DFT results

When the (110) surface of Sr3Bi2O (Cmcm) (3.8 Å film) is calculated with r²SCAN+D3(BJ), the N(E) within ~0.2 eV of EF is 1.113 states/eV per atom.